Q: What does r²SCAN give for Zr5Ge3Si in P63/mcm?
A: The density is 6.86 g/cm³, the energy above competing phases is 41 meV/atom, the cohesive energy is 5.86 eV/atom and the states at Fermi level is 0.44 per eV per atom.

Task: estimate the r²SCAN result for the gadolinium iron phosphide GdFe4P12 in Im-3.
Answer: density 5.34 g/cm³, energy above competing phases 16 meV/atom, cohesive energy 4.27 eV/atom and states at Fermi level 0.29 per eV per atom

Task: estimate the r²SCAN result for the magnesium zirconium hydride MgZr2H6 in P-3m1.
Answer: density 4.35 g/cm³, cohesive energy 3.52 eV/atom and states at Fermi level 0.14 per eV per atom

Task: estimate the r2SCAN+U result for K2MnF4 in I4/mmm.
Answer: density 3.02 g/cm³ and energy above competing phases 0 meV/atom
When it is measured, the density is 3 g/cm³ (K2NiF4 type, pycnometry).

Q: What does r2SCAN+rVV10 give for Cu2OsBr6 in R-3?
A: The density is 6.00 g/cm³, the energy above competing phases is 66 meV/atom and the cohesive energy is 3.13 eV/atom.

Task: estimate the r2SCAN+rVV10 result for the magnesium manganese telluride MgMn5Te8 in P-3m1.
Answer: density 5.83 g/cm³, energy above competing phases 86 meV/atom and cohesive energy 3.27 eV/atom

Task: estimate the r²SCAN result for the hafnium beryllium silicide HfBeSi in P63/mmc.
Answer: density 8.52 g/cm³, energy above competing phases -89 meV/atom, cohesive energy 5.63 eV/atom and states at Fermi level 0.12 per eV per atom

Q: What does r2SCAN+U give for NaMgMn(PO4)2 in Cm?
A: The density is 3.38 g/cm³ and the energy above competing phases is 31 meV/atom.

Q: What does r2SCAN+rVV10 give for Tl2BaCl4 in I4/mmm?
A: The density is 5.48 g/cm³ and the cohesive energy is 3.69 eV/atom.

Q: What does r²SCAN give for Na2TiGeO5 in P4/nmm?
A: The density is 3.61 g/cm³, the energy above competing phases is -12 meV/atom and the cohesive energy is 5.21 eV/atom.
In experiments on it, the density is 3.56 g/cm³ (single crystal, X-ray density, X-ray diffraction).

Task: estimate the r²SCAN result for U2O2Cl5 in Cmcm.
Answer: density 4.65 g/cm³, energy above competing phases -15 meV/atom and cohesive energy 5.16 eV/atom

Task: estimate the r2SCAN+U result for the cobalt fluoride Co4F15 in P1.
Answer: density 3.92 g/cm³ and energy above competing phases 58 meV/atom

Q: What does r²SCAN give for the cesium molybdenum oxide Cs3MoO3 in C2/m?
A: The density is 5.34 g/cm³, the energy above competing phases is 217 meV/atom and the cohesive energy is 3.81 eV/atom.

Q: What does r²SCAN give for the strontium bismuth fluoride SrBi2F8 in C2/m?
A: The density is 6.93 g/cm³, the energy above competing phases is 29 meV/atom and the cohesive energy is 4.25 eV/atom.

Task: estimate the r²SCAN result for the cerium platinum silicide CePtSi3 in I4mm.
Answer: density 7.77 g/cm³, energy above competing phases 9 meV/atom, cohesive energy 5.58 eV/atom and states at Fermi level 0.41 per eV per atom

Q: What does GGA-PBE give for the copper sulfide CuS6 in C2?
A: The density is 1.62 g/cm³, the energy above competing phases is 78 meV/atom and the cohesive energy is 3.10 eV/atom.

Task: estimate the GGA-PBE result for the tungsten aluminum germanide W8AlGe in P4mm.
Answer: density 16.48 g/cm³, energy above competing phases 17 meV/atom, cohesive energy 7.44 eV/atom and states at Fermi level 0.39 per eV per atom

Q: What does r2SCAN+U+rVV10 give for the manganese tungsten chloride MnWCl5 in C2221?
A: The density is 4.00 g/cm³ and the energy above competing phases is 87 meV/atom.

Q: What does r²SCAN give for EuB2O3F2 in P63cm?
A: The density is 5.45 g/cm³, the energy above competing phases is 35 meV/atom and the cohesive energy is 6.24 eV/atom.

Task: estimate the r²SCAN result for the barium tungsten oxide Ba3WO6 in P21/c.
Answer: density 6.77 g/cm³, energy above competing phases 27 meV/atom and cohesive energy 6.03 eV/atom

Task: estimate the r2SCAN+rVV10 result for BiMgO2I in P4mm.
Answer: density 6.29 g/cm³ and cohesive energy 4.04 eV/atom

Task: estimate the r²SCAN result for the cerium boride CeB4 in P4/mbm.
Answer: density 5.80 g/cm³, energy above competing phases -92 meV/atom, cohesive energy 6.41 eV/atom and states at Fermi level 0.56 per eV per atom
Measurements on CeB4 (P4/mbm) find a density of 5.75 g/cm³.

Task: estimate the GGA-PBE result for cotunnite-type MgH2.
Answer: density 1.75 g/cm³, energy above competing phases 82 meV/atom and cohesive energy 2.11 eV/atom
When MgH2 (P42/mnm) is measured, the cohesive energy is 658.3 kJ/mol, or 2.274 eV per atom (298.15 K, atomisation enthalpy at 298 K). When MgH2 (tetragonal, P42/mnm) is measured, the density is 1.45 g/cm³ (298 K).

Q: What does r²SCAN give for PdCdH in P4/mmm?
A: The density is 9.47 g/cm³, the cohesive energy is 2.67 eV/atom and the states at Fermi level is 0.19 per eV per atom.

Task: estimate the GGA-PBE result for the sodium manganese oxide Na2MnO3 in C2/m.
Answer: density 3.86 g/cm³, energy above competing phases -3 meV/atom and cohesive energy 4.29 eV/atom

Task: estimate the r2SCAN+U result for the nickel indium fluoride NiInF6 in C2.
Answer: density 4.97 g/cm³ and energy above competing phases 36 meV/atom

Q: What does vdW-DF-cx give for the lithium copper tantalum selenide Li2CuTaSe4 in I222?
A: The density is 5.22 g/cm³ and the energy above competing phases is 71 meV/atom.

Task: estimate the r²SCAN result for the sodium sulfide Na2S in Pmm2.
Answer: density 1.81 g/cm³ and cohesive energy 2.88 eV/atom
In the lab, Na2S (Fm-3m) shows a cohesive energy of 2.94 eV per atom (heats of formation). In the lab, Na2S (cubic, Fm-3m) shows a density of 1.856 g/cm³ (287 K).

Q: What does r²SCAN give for the Hf-Rh-Au-Sn compound Hf6Rh3Au4Sn7 in C2?
A: The density is 11.05 g/cm³, the cohesive energy is 5.15 eV/atom and the states at Fermi level is 0.65 per eV per atom.

Q: What does r2SCAN+rVV10 give for CaHfO2(OH)2 in P21/c?
A: The density is 5.69 g/cm³, the energy above competing phases is 41 meV/atom and the cohesive energy is 5.81 eV/atom.

Q: What does r2SCAN+rVV10 give for the mercury platinum bromide Hg2PtBr6 in P-1?
A: The density is 6.99 g/cm³, the energy above competing phases is 74 meV/atom and the cohesive energy is 2.22 eV/atom.

Q: What does r2SCAN+rVV10 give for the copper gallium iodide CuGaI4 in I-4?
A: The density is 5.04 g/cm³, the energy above competing phases is -27 meV/atom and the cohesive energy is 2.62 eV/atom.